First-principles data

[r2SCAN+rVV10] Al1 Rb1 S2 (space group C2/c, #15): calculated direct gap E_g^dir = 3.95 eV
[DFT (r2SCAN)] Cs1 F2 H1 O2 Tc1 (space group Pbcm, #57): mass density = 5.03 g/cm^3, decomposition energy (negative if stable) = 0 meV per atom, cohesive energy = 4.50 eV atom⁻¹
[r2SCAN+rVV10] Al1 Li1 S2 (space group Pmc2_1, #26): atomic volume = 19.5 Å³ per atom
[DFT (r2SCAN)] Hf3Ru2Pt7 (space group P4/mmm): atomic volume = 15.8 Å³ per atom
[r2SCAN+rVV10] Co2CrO6 (space group P-31m): mass density = 5.04 g/cm^3, decomposition energy (negative if stable) = 193 meV per atom, cohesive energy = 4.77 eV atom⁻¹, D(E_F) = 0.59 per eV per atom
[r2SCAN+rVV10] Ba2Cu3O4Cl2 (space group I4/mmm): net magnetization = 0.00 μB per atom
[DFT (r2SCAN)] O7 S1 Ti2 (space group Pna2_1, #33): ε_∞ (r2SCAN) = 3.22
[DFT (r2SCAN)] Mn5 O12 Sb2 (space group R-3, #148): mass density = 5.67 g/cm^3, cohesive energy = 4.76 eV atom⁻¹
[DFT (r2SCAN)] Ca1 O4 S1 (space group P4_2nm, #102): E_f = -2.17 eV atom⁻¹; vs experimental value: Ca1 O4 S1 (Cmcm): formation enthalpy = -1434.5 kJ/mol (298 K, anhydrous)
[G0W0 with the Bethe-Salpeter equation (from r2SCAN)] SrB3PO8 (space group P212121): calculated E_g^opt (G0W0+BSE) = 8.50 eV, energy of the lowest-lying direct excitonic state at the G₀W₀+BSE level = 8.50 eV, calculated binding energy of the exciton associated with the optical gap = 0.83 eV
[DFT (r2SCAN)] Co2Si-type Fe2P: net magnetization = 1.02 μB per atom; vs experimental value: Fe2P (hexagonal, P-62m): saturation moment per atom = 0.98 μB
[DFT (r2SCAN)] GdAuAl3 (space group I4mm): atomic volume = 19.6 Å³ per atom
[DFT (r2SCAN)] Gd2Al3Si (space group R-3m): E_f = -0.56 eV atom⁻¹
[r2SCAN+rVV10] β-Ag2Te: modulus of rigidity (G) = 15.7 GPa, Young modulus = 41.3 GPa
[r2SCAN+U] Ba2 Ni1 O6 Tc1 (space group P6_3mc, #186): atomic volume = 13.6 Å³ per atom
[r2SCAN+U] Mg2 Mn1 O3 (space group I4/mmm, #139): E_f = -2.66 eV atom⁻¹
[HSEsol] Cu1 Sc1 Sr1 Te3 (space group Cmcm, #63): calculated direct gap E_g^dir = 1.14 eV, bandgap calculated with spin–orbit coupling (SOC) = 0.56 eV, mass density = 5.94 g/cm^3, decomposition energy (negative if stable) = -17 meV per atom
[DFT (r2SCAN)] Cu1 F6 Mn2 (space group P2_1/c, #14): decomposition energy (negative if stable) = 10 meV per atom
[DFT (r2SCAN)] Cd1 K1 S1 Sb1 Te2 (space group Cmc2_1, #36): net magnetization = 0.00 μB per atom
[DFT (r2SCAN)] Mg4 N5 Re1 (space group I-4, #82): net magnetization = 0.00 μB per atom
[r2SCAN+U+rVV10] Cl6 Mn1 Nb1 (space group P312, #149): atomic volume = 24.9 Å³ per atom
[r2SCAN+D4] C3 Cl4 S2 (space group P-1, #2): atomic volume = 21.8 Å³ per atom
[PBE0] K1 Mn1 O2 (space group Pmn2_1, #31): net magnetization = 0.00 μB per atom
[DFT (r2SCAN)] Au2 Hg1 Se2 (space group Cmce, #64): E_f = -0.16 eV atom⁻¹